Simulation summary

Calculations on scandium sulfate in R-3c, #167 with DFT-HSE06 yield an enthalpy of formation of -2.20 eV atom⁻¹. In the lab, Sc2(SO4)3 (R-3) shows a formation enthalpy of -3688 kJ/mol, or -2.248 eV/atom.
Calculations on SbO₅As in P2₁2₁2₁, #19 (temperature: 300) with Boltzmann equation in PET-MAD, on a structure that the potential relaxed and DFT didn't yield a wave-like tunneling fraction of κ_L at 300 K from the Boltzmann transport equation with a machine learning potential of 5.39 %, a relative contribution of four-phonon processes to the scattering of heat-carrying modes at 300 K, from the Boltzmann transport equation with a machine-learned potential of 10.2 %, a phonon mean free path at which the normalized cumulative κ_L reaches 0.5 (BTE with an MLFF, T = 300 K) of 45.3 nm, a 300 K lattice thermal conductivity (LTC) along a from the Peierls–Boltzmann equation using a machine-learned potential of 8.75 W/mK, a lattice thermal conductivity along the b axis at 300 K from the Boltzmann transport equation with a machine-learning potential of 4.18 W/mK and a lattice thermal conductivity along [001] at 300 K obtained by solving the BTE with MLIP force constants of 5.24 W/mK.
Calculations on rock-salt niobium carbide in Fm-3m, #225 with isotropic Eliashberg theory in r2SCAN yield a superconducting critical temperature T_c (isotropic Migdal–Eliashberg, r2SCAN, with any spin–orbit coupling correction) of 16.3 K.
Calculations on Y2MgN in Cmcm with DFT-r2SCAN yield a maximum on-site magnetic moment of 0.09 Bohr magnetons, a volume magnetization μ_0M of 0.00 T and a Fermi-level spin polarization magnitude of 0.00 %.